{"compound": "rock-salt SrSe", "method": "revPBE", "highest zone-center phonon frequency with LO-TO splitting [cm^-1]": 189, "longitudinal optical phonon frequency at the Γ point [cm^-1]": 189, "experimental value": "zone-centre LO phonon 201 cm⁻¹"}
{"compound": "pyrophanite (TiMnO3)", "method": "r²SCAN", "remark": "with HSE06's ε∞", "highest zone-center phonon frequency with LO-TO splitting [cm^-1]": 770}
{"compound": "anosovite-type Ta3N5", "method": "r2SCAN+rVV10", "highest zone-center phonon frequency with LO-TO splitting [cm^-1]": 962}
{"compound": "rock-salt SrO", "space_group": "Fm-3m", "method": "PBE0", "highest zone-center phonon frequency with LO-TO splitting [cm^-1]": 475, "longitudinal optical phonon frequency at the Γ point [cm^-1]": 475, "experimental value": "zone-centre LO phonon 487 cm⁻¹ (approximate, from high-frequency cut-off, second-order Raman)"}
{"compound": "rock-salt CaSe", "method": "HSE06+D3", "highest zone-center phonon frequency with LO-TO splitting [cm^-1]": 279, "longitudinal optical phonon frequency at the Γ point [cm^-1]": 279, "experimental value": "zone-centre LO phonon 220 cm⁻¹"}
{"compound": "NaCl-type InTe", "method": "r2SCAN+rVV10", "remark": "the same as without the splitting, since it is a metal in r²SCAN+rVV10", "highest zone-center phonon frequency with LO-TO splitting [cm^-1]": 88.3}
{"compound": "tetragonal Na3SbS4", "method": "GGA-PBEsol", "highest zone-center phonon frequency with LO-TO splitting [cm^-1]": 387}
{"compound": "hcp Mg", "space_group": "P6_3/mmc", "method": "r2SCAN0", "remark": "the same as without the splitting, since it has no polar mode", "highest zone-center phonon frequency with LO-TO splitting [cm^-1]": 267}
{"compound": "B1 KBr", "method": "GGA-PBEsol", "highest zone-center phonon frequency with LO-TO splitting [cm^-1]": 159, "longitudinal optical phonon frequency at the Γ point [cm^-1]": 159, "experimental value": "zone-centre LO phonon 165 cm⁻¹ (infrared reflectivity oscillator fit)"}
{"compound": "wakefieldite (VYO4)", "method": "r2SCANh", "highest zone-center phonon frequency with LO-TO splitting [cm^-1]": 988}
{"compound": "rock-salt AgF", "space_group": "Fm-3m", "method": "HSE", "highest zone-center phonon frequency with LO-TO splitting [cm^-1]": 290, "longitudinal optical phonon frequency at the Γ point [cm^-1]": 290, "experimental value": "zone-centre LO phonon 9.6 THz (NaCl structure)"}
{"compound": "zinc-blende AlP", "space_group": "F-43m", "method": "GGA-PBEsol", "highest zone-center phonon frequency with LO-TO splitting [cm^-1]": 488, "longitudinal optical phonon frequency at the Γ point [cm^-1]": 488, "experimental value": "zone-centre LO phonon 15 THz, or 500 cm⁻¹ (cubic)"}
{"compound": "rock-salt EuS", "method": "r²SCAN", "remark": "the same as without the splitting, since it is a metal in r²SCAN", "highest zone-center phonon frequency with LO-TO splitting [cm^-1]": 196, "experimental value": "zone-centre LO phonon 266.5 cm⁻¹ (cubic, IR measurement)"}
{"compound": "AlTi3C2", "space_group": "P6_3/mmc", "method": "revTPSS", "remark": "the same as without the splitting, since it is a metal in revTPSS", "highest zone-center phonon frequency with LO-TO splitting [cm^-1]": 671}
{"compound": "sphalerite (ZnS)", "method": "HSE06+D3", "highest zone-center phonon frequency with LO-TO splitting [cm^-1]": 359, "longitudinal optical phonon frequency at the Γ point [cm^-1]": 359, "experimental value": "zone-centre LO phonon 352 cm⁻¹ (cubic, 300 K)"}
{"compound": "KV4O10", "space_group": "Cmcm", "method": "r2SCAN+D4", "remark": "the same as without the splitting, since it is a metal in r²SCAN+D4", "highest zone-center phonon frequency with LO-TO splitting [cm^-1]": 1082}